compound & symmetry & system & functional & remark & result \\
\hline
clean GaN(11-20) & - & reaction Mg(C5H5)2(g) → MgC5H5* + C5H5* (dissociative adsorption; MgC5H5 goes to the Ga atom and C5H5 to the N atom) at two bonded surface atoms (bare Ga and bare N), 1.14 nm² cell & r2SCAN+rVV10 & not checked against measurements; one fragment hasn't reached its own site & reaction energy (from the separated reactants to the product) -1.30 eV \\
TiN(111) + 1 ML O (next-layer N sites) + 1/3 ML H (on O) & - & aniline adsorbed, 0.93 nm² surface unit cell & optB88-vdW//r2SCAN+rVV10 & not checked against measurements & molecular adsorption energy (negative if bound) -1.03 eV \\
gas-phase reaction Ti(N(CH3)2)2Cl2 → Ti(N(CH3)2)2Cl + Cl & - & - & optB88-vdW//PBE0-D3(BJ) & not checked against measurements & reaction enthalpy at 298 K 459.5 kJ/mol \\
WP$_2$ & C2/m, #12 & r2SCAN-relaxed structure, b < c < a & r2SCAN + SOC & - & product ρλ of resistivity and mean free path (constant mean free path, from the conductivity's mean over directions) 29.0 ×10⁻¹⁶ Ω m² \\